Computed values

GFN1-xTB (tight binding) run on open-framework elemental silicon (Si24), under uniaxial strain of +1.6% in the [010] direction finished: energy relative to the unstrained cell = 2.376 meV/atom, uniaxial stress, positive in tension = 2.000 GPa